{"formula": "ordered Ga0.5Al1.5O3", "sg": "No. 148", "xc": "r²SCANh", "volume [Å³/atom]": 8.7}
{"formula": "WTmB4", "sg": "No. 55", "xc": "HSE06", "volume [Å³/atom]": 10.3}
{"formula": "SiN2S2O8F6", "sg": "No. 12", "xc": "rev-vdW-DF2", "volume [Å³/atom]": 13.5}
{"formula": "Hf2(O2)F6", "sg": "Cmmm", "xc": "r²SCAN+rVV10", "volume [Å³/atom]": 13.2}
{"formula": "Hf2CBr2", "sg": "No. 164", "xc": "r²SCAN+D4", "volume [Å³/atom]": 19.7}
{"formula": "Rh2Te", "sg": "Fm-3m", "xc": "PBEsol", "volume [Å³/atom]": 17.8}
{"formula": "Sn4MgTe5", "sg": "No. 87", "xc": "r²SCAN+rVV10", "volume [Å³/atom]": 30.7}
{"formula": "CsLaIn4I8", "sg": "P1", "xc": "r²SCAN+rVV10", "volume [Å³/atom]": 40.4}
{"formula": "WTeSe", "sg": "P63mc", "xc": "r²SCAN+rVV10", "volume [Å³/atom]": 23.0}
{"formula": "TiBe2C2", "sg": "P-3m1", "xc": "r2SCAN", "volume [Å³/atom]": 8.1}
{"formula": "Al4Mn3Si2C2", "sg": "No. 15", "xc": "r2SCAN", "volume [Å³/atom]": 12.6}
{"formula": "W8N", "sg": "Fmm2", "xc": "r2SCAN", "volume [Å³/atom]": 14.7}
{"formula": "SiC3", "sg": "No. 186", "xc": "r2SCAN", "volume [Å³/atom]": 11.1}
{"formula": "ReV", "sg": "No. 221", "xc": "r2SCAN", "volume [Å³/atom]": 13.8}
{"formula": "FeGa2N3", "sg": "Cmc21", "xc": "r2SCAN", "volume [Å³/atom]": 11.4}
{"formula": "CaGa2P2", "sg": "R-3m", "xc": "HSE06+D3", "volume [Å³/atom]": 20.2}